Crystal  Symmetry  Functional  Lowest zone-center optical phonon frequency (negative if imaginary) [cm^-1]
ordered MoSSe₀.₅Te₀.₅  C2/m, No. 12  rVV10  21.53